* MgY2Pd3 (P4/mmm): r2SCAN bulk elastic modulus 96 GPa
* Co2FeRh6Ti3 (#12): PET-OMat-S (machine-learned potential) (remark: not the ground state) bulk elastic modulus 143 GPa
* Hf2Ta2GaSi (C2): PBEsol bulk elastic modulus 175 GPa
* TiRhAs (P-62m): PET-OMAD-S (machine-learned potential) bulk elastic modulus 182 GPa
* La4RuCuAu2 (Pmm2): r2SCAN bulk elastic modulus 64 GPa
* PtSi2Zr2 (#71): PBEsol bulk elastic modulus 178 GPa
* CdHg3Te5Zn (#160): Stillinger-Weber (force field) bulk elastic modulus 45 GPa
* Au2In3PtY3 (#189): MACE-MPA-0 (machine-learned potential) bulk elastic modulus 91 GPa
* Co2PdSe4 (#12): PBEsol bulk elastic modulus 99 GPa
* ZrIr5 (P2/m): r2SCAN bulk elastic modulus 309 GPa
* Br4InK3 (#139): PET-OMAD-S (machine-learned potential) bulk elastic modulus 16 GPa
* Hf2N2TiZr (#38): PBEsol bulk elastic modulus 202 GPa
* Al2In3P5 (#12): PET-MAD-S 1.6 (machine-learned potential) bulk elastic modulus 89 GPa
* aluminum niobate (#15): SevenNet-0 (machine-learned potential) bulk elastic modulus 215 GPa
* Br2HK (#140): vdW-DF3-opt2 bulk elastic modulus 16 GPa
* Fe4GaW3 (#47): PET-OMat-S (machine-learned potential) bulk elastic modulus 201 GPa